Computed values

Crystal  Case  Theory  Remark  Result
polar orthorhombic (Pca21) HfO2 with Y on 6.25% of the cation sites and compensating vacancies on 1.56% of the O sites  stress-free, one quasi-random Hf30Y2O63 cell  DFT-r2SCAN  -  mean static permittivity (at fixed strain) 21.7; static permittivity along the long axis a (at fixed strain) 19.1; static permittivity along b (at fixed strain) 23.2; static permittivity along the polar axis c (at fixed strain) 22.8
gallium nitride  Ca incorporated on the Ga sublattice (Ca_{Ga}), total magnetic moment 1 μB for q = 0 and 0 μB for q = -1  DD-r2SCAN  such barriers missed their lab check, and real ones can be far lower  classical capture barrier from the configuration-coordinate curves (electron capture at charge 0) 1.83 eV
gas-phase reaction TaCl4(iPr-amd) → TaCl4 + iPr-amd  iPr-amd: N,N'-diisopropylacetamidinato  r2SCAN-D4//PBE0-D3(BJ)  not checked against measurements  bond dissociation enthalpy at 298 K 370.9 kJ/mol
gas-phase dissociative electron attachment e⁻ + Ti(NMe2)2(OH) → Ti(NMe2)(OH)⁻ + NMe2  -  r2SCAN-D4//ωB97X-D3(BJ)  not checked against measurements  thermochemical threshold energy at 0 K 3.22 eV